rev-vdW-DF2 gives BCl on B-precovered Mo(110) (23.2 B/nm²) (periodic surface cell of 1.12 square nanometres) (remark: this method missed its lab check on clean surfaces) a ΔE_f (vs. BH₃(g), HCl(g), H₂(g)) of -2.59 eV and a ΔΔE_ads vs. clean surface (positive = weaker binding) of -0.19 eV.
DD-PBE0 predicts that a molecule of N₂ occupying an interstice of an amorphous InGaZnO₄ network quenched at 270 kelvin per picosecond (vs. gas-phase N₂, Fermi level set to the CB edge, site by a void, relaxed structure for q = 0: N₂ molecule, r(N–Zn) = 2.41 Å at one end, no N–metal bond at the other) (remark: a learned potential made the glass; not checked against measurements; without dispersion; one site in one model; includes a lasting rearrangement of the glass) has a ΔE_f (charge 0) of 1.45 eV.